Computed values

Q: What does HSE give for delafossite AgInO2 in R-3m?
A: The calculated band-gap energy is 1.64 eV.
Experimentally, it has a band gap of 1.9 eV (α, delafossite).